DFT results

Calculations on Cd substituting for Mo in MoAl5 in R-3c (1 in 8) with OFR2 (remark: doubtful: it includes the strain energy of another functional's geometry) yield a ΔE_sub of 3.35 eV.

Calculations on a Sr atom occupying a Rb lattice site (SrRb) (site 3 of 3) in K1 Rb3 Sn2 Zn2 in No. 6 (sublattice concentration 1/12) with PET-OMat-S+D3(BJ) (machine-learned potential) yield a ΔE_sub of -0.23 eV.

Calculations on an I atom occupying a Te lattice site (ITe) (site 2 of 3) in Cd3 Se1 Te2 in No. 115 (sublattice concentration 1/8) with r2SCAN+rVV10+SOC (remark: doubtful: it includes the strain energy of another functional's geometry) yield a ΔE_sub of 0.82 eV.

With rMS-RPBEl, we obtain for a Cl atom occupying an O lattice site (ClO) (next to 2 Cd, 2 Mg and 2 Zn) in Cd1 Mg1 O4 Zn2 in No. 65 (sublattice concentration 1/16) (remark: doubtful: it includes the strain energy of another functional's geometry) a ΔE_sub of 3.22 eV.

Calculations on Be substituting for Pt in PtS in P42/mmc (1 in 16) with SevenNet-l3i5 (machine-learned potential) yield a ΔE_sub of -0.17 eV.

With SevenNet-l3i5 (machine-learned potential), we obtain for Se substituting for Bi in CsNaTlBi in R3m (1 in 8) a ΔE_sub of -1.98 eV.

With r2SCAN meta-GGA, we obtain for an Au atom occupying an Ir lattice site (AuIr) (next to 3 Co and 9 Ir) in Co1 Ir3 in No. 12 (sublattice concentration 1/27) (remark: doubtful: it includes the strain energy of another functional's geometry) a ΔE_sub of 1.08 eV.

Calculations on an O atom occupying a N lattice site (ON) in N1 Zr2 in No. 141 (sublattice concentration 1/10) with SevenNet-0 (machine-learned potential) yield a ΔE_sub of -1.23 eV.